{"formula": "Ag2Cu2In", "sg": "R-3m", "case": "(10-11) surface, 5.0 Å film", "xc": "r2SCAN meta-GGA", "surface energy per unit area [J/m2]": 0.7}
{"formula": "AlAg2AsS4", "sg": "P1", "case": "P atom occupying an As lattice site, 1 out of 4", "xc": "GW (G0W0 from r2SCAN)", "remark": "doubtful: the cells may differ in a second way, such as a distortion that only some of them made, so their differences needn't come from the stated change", "calculated largest spacing between adjacent energy levels near the Fermi level [eV]": 2.119, "calculated energy gap between occupied and unoccupied states [eV]": 2.119}
{"formula": "CoMgK2H6(11-20) surface", "sg": "P-3m1", "case": "8.6 Å thin film", "xc": "r2SCAN meta-GGA", "slab thickness d between the centres of the outermost atoms [Å]": 7.769, "shortest nearest-neighbor distance [Å]": 1.550}
{"formula": "LiCrP2O7", "sg": "P21", "case": "As substituting for O (site 1 of 7), 1 in 28", "xc": "DFT-LDA", "total spin moment per cell [μ_B]": 11, "maximum local spin moment [μ_B]": 2.787}
{"formula": "Y4Al3GaO12", "sg": "P-1", "xc": "HSE06 hybrid DFT", "calculated E_gap [eV]": 7.4}
{"formula": "Ga4In2P3As3", "sg": "P-4m2", "case": "neutral interstitial H atom, 24-site supercell, all Δμ = 0 relative to the elemental phases", "xc": "DFT (PBEsol)", "defect formation enthalpy ΔHf [eV]": 1.5}
{"formula": "ZnCaSi2O6 clinopyroxene", "case": "B atom occupying a Si lattice site, 1 out of 8", "xc": "HSE06 hybrid DFT", "lattice parameter a [Å]": 9.792, "b lattice parameter [Å]": 9.039, "lattice constant c [Å]": 5.218, "⟨d⟩ from the doped site to its 4 NNs [Å]": 1.482, "ΔV/V (per-atom volumes) [%]": -1.220}
{"formula": "ZrAuCu", "sg": "I4mm", "xc": "r2SCAN+SOC", "remark": "doubtful: it includes the strain energy of another functional's geometry", "formation enthalpy [eV atom⁻¹]": -0.4}
{"formula": "Ba6Au3Cu9Zn2As10", "sg": "P1", "case": "middle pair", "xc": "PET-MAD-S 1.6 (machine-learned potential)", "energy of the pair relative to the two isolated defects [eV]": 0.654}
{"formula": "CrHf2N3", "sg": "P-3m1", "case": "Co atom occupying a Cr lattice site, 1 out of 8", "xc": "MACE-MPA-0 (machine-learned potential)", "ΔE_sub [eV]": 1.0}
{"formula": "BaPd2Ga", "sg": "Pmmn", "xc": "optPBE-vdW", "D(E) averaged from about 0.2 eV below to about 0.2 eV above EF [states/eV per atom]": 0.380}
{"formula": "GaSI", "sg": "Pmn2_1", "case": "neutral I vacancy, 36-site supercell, all Δμ = 0 relative to the elemental phases", "xc": "vdW-DF2", "remark": "doubtful: it includes the strain energy of another functional's geometry", "defect formation enthalpy ΔHf [eV]": 0.7}
{"formula": "ordered Mg2Si0.5Ge0.5O4", "sg": "P3m1", "xc": "HSE06 hybrid DFT", "average volume per atom [Å3/atom]": 11}
{"formula": "LaAgOSe", "sg": "P4/nmm", "case": "(100) surface, 10.2 Å film", "xc": "DFT (PBEsol)", "surface energy per unit area [J/m2]": 0.9}
{"formula": "Sn12Sr3P2Se13", "sg": "P1", "case": "distant pair", "xc": "DFT (PBEsol)", "remark": "doubtful: the reference from which the result counts may be unsound", "energy of the pair relative to the two isolated defects [eV]": -0.072}
{"formula": "Eu2O2S(11-20) surface", "sg": "P-3m1", "case": "3.8 Å thin film", "xc": "HISS", "remark": "doubtful: differences from other cells or methods may come from unequal k-meshes, smearings or other settings", "maximum local spin moment [μ_B]": 5.915}
{"formula": "Ti5Si3", "sg": "P6_3/mcm", "case": "Au atom occupying a Ti lattice site (15-fold site), 1 out of 20", "xc": "BLYP", "D(E) averaged from about 0.4 eV below to about 0.4 eV above EF [states/eV per atom]": 0.753}
{"formula": "In3Rh2Ti3", "sg": "P-62m", "case": "Ta atom occupying a Ti lattice site, 1 out of 9", "xc": "mBEEF", "D(E) averaged from about 0.4 eV below to about 0.4 eV above EF [states/eV per atom]": 0.588}
{"formula": "rock-salt VN", "sg": "Fm-3m", "xc": "v2-sregTM", "R at 589 nm [%]": 80.64, "refractive index at 589 nm": 0.795, "imaginary refractive index (589 nm)": 3.634, "refractive index at 193 nm": 2.019, "imaginary refractive index (193 nm)": 2.359}
{"formula": "Ni4TiP2(001) surface", "sg": "P4_2/mnm", "case": "7.0 Å thin film", "xc": "PET-OMat-S (machine-learned potential)", "surface energy per unit area [J/m2]": 1.9}
{"formula": "MoMg3O6", "sg": "R-3", "case": "neutral Mg interstitial, supercell size: 40 atoms", "xc": "DFT-LDA", "total spin moment per cell [μ_B]": 2, "maximum local spin moment [μ_B]": 0.685}
{"formula": "BiCdS2Cl(110) surface", "sg": "C2/m", "case": "11.3 Å thin film", "xc": "r2SCAN meta-GGA", "surface energy per unit area [J/m2]": 0.3}
{"formula": "ZrTe2", "sg": "P63mc", "xc": "r2SCAN+D3(BJ)", "calculated E_gap [eV]": 0.0}
{"formula": "Ni2Ru5(0001) surface", "sg": "R-3m", "case": "14.8 Å thin film", "xc": "r2SCAN+SOC", "WF [eV]": 5.3}